Calculated properties

harmonic transition-state theory on rev-vdW-DF2 predicts that CH3NH2_ads → CH3NH_ads + H_ads on silicon-terminated CoSi2(111) (remark: this method missed its lab check on barriers) has a log10 of the forward rate constant in s⁻¹ (200 °C) of 5.2, a log10 of the forward rate constant in s⁻¹ (300 °C) of 6.5, a log10 of the forward rate constant in s⁻¹ (400 °C) of 7.5, a log10 of the backward rate constant in s⁻¹ (300 °C, per site at unit coverages) of 4.2 and a log10 of the reaction probability per collision from the gas (300 °C) of -0.7.